Computed values

We ran MS-B86bl on Mn$_{5}$Fe$_{3}$N$_{2}$ [#139] and found that its formation energy is -0.05 eV per atom.
We ran PET-MAD-S 1.6 (machine-learned potential) on LaSF [#187] and found that its formation energy is -3.44 eV per atom.